{"formula": "vacuum-separated HfO2 (001) slab containing 6 cation planes and constructed from the non-centrosymmetric orthorhombic structure (space group Pca2_1)", "case": "2 adsorbed H2O per face in a 26 Å² cell, negative face given 1 H⁺ taken from the positive face, polar direction c", "xc": "r²SCAN on r²SCAN+rVV10 geometries", "remark": "not checked against measurements; rough, as the bare film leaves this phase", "energy change per cell on H2O uptake, relative to the bare film (negative if favourable) [eV]": -5.872}
{"formula": "freestanding ZrO2 membrane with (100) faces and 8 cation layers, derived from the tetragonal P42/nmc polymorph", "case": "planes indexed using lattice constants 3.6, 3.6, 5.2 Å, surface oxygen replaced by NH, 1 on each face of the 37 Å² cell", "xc": "LDA on r²SCAN+rVV10 geometries", "remark": "not checked against measurements; it may have no barrier to the lower form; rough, as the bare film leaves this phase; only metastable", "ΔE_rxn of the bare slab with NH3, evolving H2O, per O exchanged for NH (negative if exothermic) [eV]": 1.520}
{"formula": "freestanding Hf0.5Zr0.5O2 membrane with (001) faces and 2 cation layers, derived from the tetragonal P42/nmc polymorph", "case": "indexed with a = 3.6 Å, b = 3.6 Å, c = 5.2 Å, alternating Hf/Zr layers, coverage of 2 H2O per 26 Å² surface cell on each side", "xc": "HSE06 on r²SCAN+rVV10 geometries", "remark": "the same calculation in r2SCAN+rVV10 missed its lab check; the film left that phase as it relaxed, and what it became depends on the search; the bare film was held to its symmetry", "binding energy per adsorbed H2O relative to the pristine film (negative for favorable binding) [eV]": -1.005}